Simulation summary

HISS predicts that vacant O site near the boundary between non-crystalline Al₂O₃ and non-crystalline InGaZn₄O₇ (a-InGaZn₄O₇ side, 0.2 Å from interface 2, local coordination 1 Al + 1 In + 1 Zn) (remark: one site in one model; the glass itself may hold the carrier; a lower structure may be missing; the same calculation in HSE06 missed its lab check) has a transition level above valence band of amorphous InGaZn4O7 (+2/0) of 2.88 eV.
TASK predicts that an O vacancy near the interface of amorphous HfO2 on amorphous InGaZn4O7 (1.0 Å into the amorphous HfO2 from interface 1) (remark: one site in one model; one charge is only metastable; the defect moves or rebonds away from this site; a lower structure may be missing; the same calculation in HSE06 missed its lab check) has a transition level above valence band of amorphous InGaZn4O7 (+2/+1) of 4.43 eV and a transition level above valence band of amorphous InGaZn4O7 (+2/0) of 3.23 eV.